DFT results

1H-CaAlSi in P-6m2, (11-20) surface, 8.4 Å film
functional: GGA-PBEsol
average nearest-neighbor distance ⟨dNN⟩: 2.669 Å
film thickness (nucleus to nucleus): 6.723 Å
shortest interatomic distance: 2.406 Å